DFT results

N_i near the SiO2/Si3N4 interface, depth of 1.7 Å in amorphous SiO2 from interface 1, 3 Si neighbor(s) in charge state +1, 2 Si neighbor(s) in charge state -3 by DFT-HSE06 (remark: one site in one model; includes a wider rearrangement of the stack; the defect moves or rebonds away from this site; not converged with the cell's size; its depth differs with its charge; this method missed its lab check) → effective correlation energy U for defect charge q = 0 1.13 eV, effective correlation energy U for defect charge q = -1 0.85 eV, effective correlation energy U for defect charge q = -2 -0.09 eV
clean Ru(0001), band of the O-C stretch of CH3 bonded to O (one mode per cell) at the reacting site before the step OMe* + H* → MeOH (earlier: MeOH dissociates at a bond to H), cell area 1.0 nm² by r2SCAN+rVV10 (remark: not checked against measurements) → absolute IR intensity A per cell (E-field perpendicular to the surface) 57 km/mol